PBE0 gives hexagonal hafnium orthosilicate (P6422, no. 181) a static dielectric constant of 4.4. When HfSiO4 (amorphous) is measured, the static permittivity is 15. HSEsol predicts that cubic Re3Si4Te3 (Im-3m, no. 229) has a static dielectric constant of 29.7.